Q: What does rev-vdW-DF2 give for an ordered monolayer of the thiol C4H10S (R-SH → RS* + H*, R = butyl, H* on a surface anion) on bare (101̄0) surface of AlN (1-molecule cell, 3.24 molecules/nm²) (remark: not checked against measurements)?
A: The ΔE_rxn per molecule (vs uncoated surface + gas, negative if favourable) is -3.32 eV and the reaction energy per unit area relative to the uncoated surface and gas-phase molecules (negative = favorable) is -10.8 eV/nm².

Task: estimate the rev-vdW-DF2 result for an ordered monolayer of the phosphonic acid C12H27O3P (R-PO(OH)2 → RPO3H* + H*, R = dodecyl, H* on a surface anion) on bare (101̄0) surface of GaN (1-molecule cell, 3.04 molecules/nm²) (remark: not checked against measurements; protons moved, so the layer isn't quite the equation's product).
Answer: ΔE_rxn per molecule (vs uncoated surface + gas, negative if favourable) -6.00 eV and reaction energy per unit area relative to the uncoated surface and gas-phase molecules (negative = favorable) -18.2 eV/nm²

Q: What does BEEF-vdW on rev-vdW-DF2 geometries give for an ordered monolayer of the alcohol C10H5F17O (R-OH → RO* + H*, R = 1H,1H,2H,2H-perfluorodecyl, H* on a surface anion) on bare rutile SnO2(110) (2.33 molecules per nm², 1 per cell) (remark: not checked against measurements; sensitive to the slab's thickness)?
A: The ΔE_rxn per molecule (vs uncoated surface + gas, negative if favourable) is -2.18 eV.

Task: estimate the BEEF-vdW on rev-vdW-DF2 geometries result for an ordered monolayer of the carboxylic acid C12H24O2 (R-COOH → RCOO* + ½ H2, R = undecyl) on bare Ir(111) surface (1-molecule cell, 5.24 molecules/nm²) (remark: not checked against measurements; a thicker slab probably binds a little more strongly).
Answer: ΔE_rxn per molecule (vs uncoated surface + gas, negative if favourable) -1.17 eV

Task: estimate the rev-vdW-DF2 result for an ordered monolayer of the sulfonic acid C4H10O3S (R-SO3H → RSO3* + H*, R = butyl, H* on a surface anion) on bare rutile TiO2(110) (5.23 molecules per nm², 2 per cell) (remark: not checked against measurements; sensitive to the slab's thickness; not every molecule is bonded to the surface; protons moved, so the layer isn't quite the equation's product).
Answer: ΔE_rxn per molecule (vs uncoated surface + gas, negative if favourable) -1.71 eV and reaction energy per unit area relative to the uncoated surface and gas-phase molecules (negative = favorable) -8.9 eV/nm²

Task: estimate the rev-vdW-DF2 result for an ordered monolayer of the phosphonic acid C10H6F17O3P (R-PO(OH)2 → RPO3H* + ½ H2, R = 1H,1H,2H,2H-perfluorodecyl) on bare Ru(0001) surface (1-molecule cell, 2.65 molecules/nm²) (remark: not checked against measurements).
Answer: ΔE_rxn per molecule (vs uncoated surface + gas, negative if favourable) -2.45 eV, reaction energy per unit area relative to the uncoated surface and gas-phase molecules (negative = favorable) -6.5 eV/nm² and bare-surface work function Φ0 5.35 eV

Q: What does r2SCAN+rVV10 on rev-vdW-DF2 geometries give for an ordered monolayer of the phosphonic acid C6H2F5O3P (R-PO(OH)2 → RPO3H* + ½ H2, R = pentafluorophenyl) on bare Cu(100) surface (2-molecule cell, 3.16 molecules/nm²) (remark: not checked against measurements)?
A: The ΔE_rxn per molecule (vs uncoated surface + gas, negative if favourable) is -2.35 eV and the bare-surface work function Φ0 is 4.65 eV.

Q: What does BEEF-vdW on rev-vdW-DF2 geometries give for an ordered monolayer of the carboxylic acid C7H6O2 (R-COOH → RCOO* + H*, R = phenyl, H* on a surface anion) on clean rutile GeO₂ (110) surface (1-molecule cell, 2.8 molecules/nm²) (remark: not checked against measurements; sensitive to the slab's thickness)?
A: The ΔE_rxn per molecule (vs uncoated surface + gas, negative if favourable) is -1.73 eV.